{"formula": "monoclinic Ti2Te", "sg": "C2/m", "xc": "r²SCAN", "mean density of states in a window of roughly ±0.4 eV centred on E_F [states/eV per atom]": 0.908}